Task: estimate the HSE06 (relaxed in HSE06) result for V_O containing one H in amorphous In_4Ga_2Zn_3O_x (remark: a learned potential made the glass; not checked against measurements; the RPA puts such levels lower in energy; leaves out sites that trap nothing; some of its traps are shallow in r2SCAN, and may ionise in a larger cell).
Answer: transition energy E(+1/-1), standard deviation over sites 0.24 eV and transition energy E(+1/-1), standard deviation over sites, after any downhill jump in each charge state 0.19 eV

Q: What does r2SCAN+rVV10 give for the etch reaction 1/2 Al2O3(s) + 3 HCl(g) + 2 pyridine(g) → AlCl3(py)2(g) + 1.5 H2O(g) (py = pyridine) of Al2O3 (bulk) (R-3c)?
A: The overall reaction energy per atom removed is -1.02 eV.

Task: estimate the ωB97M-V//ωB97X-D3(BJ) result for the MoCl4···SiCl4 product complex formed by gas-phase abstraction from MoCl5 by SiCl3 (triplet state) (remark: not checked against measurements).
Answer: H_rel (298 K, separated reactants as zero) -314.1 kJ/mol

Q: What does PBEsol give for Cu3P (cuprous phosphide) (P-3m1) (r2SCAN-relaxed structure) (remark: the lattice has imaginary phonons at 295 K in one or more functionals)?
A: The ⟨vF⟩ is 7.15 ×10⁵ m/s.

Task: estimate the RPBE//r2SCAN+rVV10 result for trimethylgallium adsorbed on Mo (110), bare (1.12 nm² surface unit cell) (remark: not checked against measurements; a lower, reacted state exists).
Answer: ΔE_ads for the molecularly adsorbed state (negative = stable) -0.27 eV

Task: estimate the RPBE//rev-vdW-DF2 result for Cu(C2H4)/θ-CuAl2(001) (Al-terminated) (remark: the same calculation in rev-vdW-DF2 missed its lab check; some starts fell apart, so it may be short-lived).
Answer: formation energy (reference species: Cu(s), CH4(g), H2(g)) 2.09 eV

Task: estimate the ωB97M-V//ωB97X-D3(BJ) result for gaseous InH2(OH2) (name: aquadihydridoindium).
Answer: contribution of indium 5p atomic orbitals to the molecular orbital that loses an electron on vertical ionization 52 %, contribution of indium 5s atomic orbitals to the molecular orbital that loses an electron on vertical ionization 22 %, contribution of hydrogen 1s atomic orbitals to the molecular orbital that loses an electron on vertical ionization 18 %, residual weight of the vertically ionized orbital after projecting out the occupied free-atom shells 7 % and root-mean-square (RMS) radius of the orbital from which the electron is removed in vertical ionization 1.9 Å

Q: What does r2SCAN+rVV10 give for an isolated Ru adatom on V(110) (remark: this method missed its lab check on barriers; the slab's magnetism may be an artefact)?
A: The minimum activation energy for surface diffusion by hopping is 0.346 eV.

Task: estimate the ωB97M-V/SMD//B3LYP-D4 result for the H3PO4-assisted reaction of H2O with SiH(SiH3)2-H (Si cluster model) that breaks the Si–H bond in aqueous solution (explicit solvation by 3 extra waters, 1 molar etchant, direct channel, not via an adduct) (remark: this method missed its lab check).
Answer: Gibbs free energy of activation ΔG‡ at 25 °C for the greatest climb from the reactants or any previously reached minimum 133.8 kJ/mol, log10 of the pseudo-first-order Eyring rate constant per bond in s⁻¹ at 25 °C and 1 mol/L etchant -10.7 and common logarithm of the per-bond second-order rate constant k2 in L mol⁻¹ s⁻¹ (Eyring theory, 25 °C, infinite dilution) -10.7

Q: What does r2SCAN give for a Zn atom (bonded to 4 O at 1.93 to 2.11 Å) (the higher in coupling of 2 such) in amorphous Ga-Zn-O with Ga:Zn = 1:5 (defect-free, melt-quenched sample 1) (remark: such values missed their lab check; a learned potential made the glass)?
A: The C_Q(⁶⁷Zn) is 29.3 MHz and the asymmetry parameter η of the electric field gradient tensor is 0.48.

Task: estimate the HSE06 result for Cu on Hf's site in HfZrO4 (Pc) (net spin 3 μB at charge +2 and 4 μB at charge +1, in a metastable form at charge +2) (remark: the same atoms are lower as another defect; may be a broken-symmetry spin state; one charge is never the lowest (negative U); the spin is unsure).
Answer: mass-weighted displacement ΔQ between charge states +2 and +1 3.20 amu^½ Å and largest atomic displacement between the +2 and +1 charge states 0.16 Å

Q: What does ωB97M-V//r2SCAN+rVV10 give for the reaction O-H* + Ru(EtCp)(dmpd) → O-Ru(EtCp)* + Hdmpd (Ru(EtCp)(dmpd) = (2,4-dimethylpentadienyl)(ethylcyclopentadienyl)ruthenium) at a full inhibitor layer of acetic acid (bound by AcOH + OH* → C2H3O2* + H2O; 3.4 per nm²) on amorphous SiO2 with 4.1 OH per nm² (1.45 nm² cell) (remark: not checked against measurements; from a constrained structure, not a true saddle; one patch of a glass that a learned potential made; the slab has a lower form)?
A: The ETS − E(separated reactants) is 1.01 eV and the shift of the transition-state energy by the inhibitor, inhibited less uninhibited surface, each at its best site is 1.47 eV.

Q: What does r2SCAN on r2SCAN+rVV10 geometries give for an F atom (bonded to C; one of 3 alike) of intact adsorbed CF3COOH on bare (111)-oriented iridium surface (at a coverage of 0.98/nm²)?
A: The ground-state q_Bader(F) is -0.67 e, the Bader charge of F with the core hole (hole charge included) is 0.05 e, the increase in the adsorbate's Bader electron population with the core hole (an overestimate of the charge transfer) is 0.41 and the highest minus lowest initial-state F 1s core-level shift (CLS) among like atoms is 0.06 eV.

Task: estimate the RPBE//rev-vdW-DF2 result for the formation of Co(TMEDA)Cl* and AlH2Cl* from Co(TMEDA)Cl2* and AlH2* over Al/Co-terminated CoAl(110) (tmeda: tetramethylethylenediamine) (remark: this method puts whole depositions too far uphill; may include the slab's own magnetism).
Answer: reaction energy for separately adsorbed reactants and products -1.60 eV

Q: What does HSE06 ΔSCF on r2SCAN geometries give for an In atom (with a share of the trapped electrons; neighbours O at 2.03, 2.17 and 2.17 Å; nearest metal In at 2.67 Å; 4.28 Å from the defect) at interstitial H (charge -1; as a hydroxyl; nearest metals Zn at 2.5 Å, Ga at 2.6 Å, Zn at 2.6 Å, Zn at 2.6 Å and In at 2.7 Å) in amorphous In-Ga-Zn-O (In:Ga:Zn = 3:1:2) (remark: not checked against measurements; a learned potential made the glass; it may ionize in a larger cell; metals trap two of the electrons, and in HSE06 such forms are almost never as stable as charge +1; includes a lasting rearrangement of the glass; without the cell's charged background, about 0.2 eV higher per unit of positive charge)?
A: The In 3d XPS binding energy shift vs. the mean over In atoms in the defect-free film is -0.39 eV.

Task: estimate the transition-state theory on rev-vdW-DF2//r2SCAN+rVV10 result for the reaction O-H* + Ru(tmm)(CO)3 → O-Ru(CO)3(tmm·H)* (Ru(tmm)(CO)3 = tricarbonyl(trimethylenemethane)ruthenium) at a full inhibitor layer of 3-hexyne (bound by hexyne + H* → C6H11*; 3.0 per nm²) on hydroxylated m-ZrO2(-111) slab carrying 4.5 bridging OH per nm² (surface cell area 1.33 nm², p = 10 Pa) (remark: not checked against measurements; a higher saddle may lie on the way; with estimated vibrations).
Answer: Arrhenius activation energy of the reaction from the adsorbed state at 250 °C 3.54 eV, log10 k_fwd (k_fwd in s⁻¹, adsorbed reactant) at 250 °C -20.9, log10 of the backward rate constant (s⁻¹) at 250 °C 6.7 and log10 of forward reaction events per site per second at 250 °C, disregarding the reverse reaction -31.9

Task: estimate the r2SCAN-D4//ωB97X-D3(BJ) result for the gas-phase dissociative ionization e⁻ + HfCl4(PMe3) → HfCl3(PMe3)⁺ + Cl + 2 e⁻ (remark: not checked against measurements).
Answer: minimum energy thermochemically required for the reaction at 0 K 10.55 eV

Task: estimate the transition-state theory on r2SCAN+rVV10 result for the reaction N-H* + SiMe3(OMe) → N-SiMe3* + MeOH (SiMe3(OMe) = methoxytrimethylsilane) on amorphous Si3N4 film surface with NH2 and NH site densities of 4.3 and 4.3 nm⁻², respectively (surface cell area 1.16 nm², p = 10 Pa) (remark: this method missed its lab check on sticking probabilities; a higher saddle may lie on the way; its edge-sharing tetrahedra may be unusually reactive; one patch of a glass that a learned potential made; the slab has a lower form).
Answer: Arrhenius activation energy of the reaction from the adsorbed state at 250 °C 1.37 eV, log10 of the pre-exponential factor for the reaction from the adsorbed state in s⁻¹ at 250 °C 10.3, log10 k_fwd (k_fwd in s⁻¹, adsorbed reactant) at 250 °C -2.8, log10 of the backward rate constant (s⁻¹) at 250 °C 3.2 and log10 of the reaction probability per surface collision at 250 °C -14.4

Q: What does r2SCAN + T-matrix and Boltzmann transport give for a B interstitial (B_i) in zincblende GeSi (ordered structure, +1 charge state, defect concentration 1×10²⁰ cm⁻³, electron-phonon scattering neglected) (remark: this method missed its lab check on dopants that give free carriers; the real, disordered material conducts heat much less well)?
A: The decrease in the lattice contribution to the thermal conductivity at 300 K is 37 % and the excess thermal resistivity at 300 K is 4.6 m K/kW.

Task: estimate the ωB97M-V/SMD//B3LYP-D4 with no outer waters result for the aqueous conversion of [Cu(C2H8N2)(H2O)]⁺ (distorted trigonal planar, singlet, ligand bound by 2 amine N) to [Cu(C2H8N2)(H2O)2]⁺ (T-shaped, singlet, ligand bound by 1 amine N) (balanced by liquid water; ligand, in any protonation state: ethylenediamine) (remark: not checked against measurements).
Answer: standard Gibbs free energy change at 25 °C 28.4 kJ/mol

Task: estimate the r2SCAN + SOC result for ullmannite-type NiSbSe (r2SCAN-relaxed structure).
Answer: ⟨vF⟩ 3.91 ×10⁵ m/s

Task: estimate the r2SCAN+rVV10 result for a perovskite superlattice with SrTiO3 and CaTiO3 layered parallel to the (111) plane (P21 phase, 1/3 stacking of cation planes, no applied stress) (remark: not checked against measurements).
Answer: average length of the bonds to strontium 2.631 Å, d_min of Sr bonds 2.452 Å, Sr-site ECoN 9.7, largest Sr displacement magnitude u_max from ideal positions 0.10 Å, average length of the bonds to calcium 2.498 Å and d_min of Ca bonds 2.335 Å

Task: estimate the LDA result for wurtzite GaN with 33.3% Sc on the cation sublattice (film orientation (0001), biaxial strain +3%, one Ga32Sc16N48 SQS, switching path: uniform, via layered hexagonal).
Answer: ferroelectric polarization Ps along c, half of the total reversal 2P_s 99.9 μC cm⁻²

Q: What does ωB97M-V/SMD//B3LYP-D4 give for the third transition state in the aqueous cleavage of the Si-N bond of Si(OH)3-NHSiH3 (a cluster model of silicon nitride) by F⁻ (3 further explicit waters, etchant at 1 mol/L, associative path; at this point: H transfer)?
A: The WBI of the Si–N bond to the leaving group is 0.35, the partial charge on the central Si from IAO population analysis is 1.87 e and the partial charge on the leaving nitrogen from intrinsic atomic orbital analysis is -0.94 e.